{"compound": "As5 B1 Ga3 In1", "space_group": "R3m", "method": "MACE-MPA-0 (machine-learned potential)", "formation energy [eV atom⁻¹]": -0.1}
{"compound": "B6 Ta1 W2", "space_group": "R-3m", "system": "-1% uniaxial strain along [11-20]", "method": "r2SCAN", "lowest zone-centre optic mode frequency (negative when imaginary) [cm^-1]": 96.49}
{"compound": "Cr1 Pt4 V1", "space_group": "Pmmm", "method": "HSE06", "remark": "doubtful: the cells may be in different spin or electronic states, so their differences needn't come from the stated change", "atomic volume [Å³/atom]": 15}
{"compound": "Ti3Mo3Ge2Si", "space_group": "P-62m", "method": "PBEsol", "C33 [GPa]": 272.2, "C44 [GPa]": 85.09, "ν_VRH": 0.313, "aggregate compressional wave velocity V_P [km/s]": 6.328, "isotropic aggregate V_S [km/s]": 3.302, "elastic-constant Debye temperature T_D [K]": 444.8}
{"compound": "ordered Cd₀.₈Mg₀.₂S₀.₂Te₀.₈", "space_group": "R3m", "method": "r2SCAN", "formation energy [eV atom⁻¹]": -0.7}
{"compound": "Ni1 Pt2 Ru1", "space_group": "Fm-3m", "method": "PBEsol", "remark": "doubtful: the cell is unstable against strain in DFT", "C11 [GPa]": 147.5, "C12 [GPa]": 320.0, "C44 [GPa]": 115.8}
{"compound": "ordered Sb₂S₀.₅Se₂.₅", "space_group": "C2/m", "method": "PBEsol", "remark": "without LO-TO splitting", "highest Γ-point phonon frequency [cm^-1]": 204}
{"compound": "NaTlFe2Se4", "space_group": "C2", "method": "PBEsol", "remark": "without LO-TO splitting", "highest Γ-point phonon frequency [cm^-1]": 325}
{"compound": "S5 V2", "space_group": "P2₁/m", "system": "+0.5% biaxial strain in the (001) plane", "method": "TPSSh", "computed E_g^dir [eV]": 0.372}
{"compound": "Cu3 Li1", "space_group": "Pm-3m", "system": "+1.2% shear strain between [110] and [001]", "method": "SevenNet-0 (machine-learned potential)", "remark": "without LO-TO splitting", "highest Γ-point phonon frequency [cm^-1]": 443}
{"compound": "MgCd4S2Se3", "space_group": "Imm2", "system": "-1.5% biaxial strain in the (001) plane", "method": "PBEsol", "lowest zone-centre optic mode frequency (negative when imaginary) [cm^-1]": 33.90}
{"compound": "ordered W₀.₅Mo₀.₅Si", "space_group": "P2₁/m", "method": "PBEsol", "lowest zone-centre optic mode frequency (negative when imaginary) [cm^-1]": 129.1}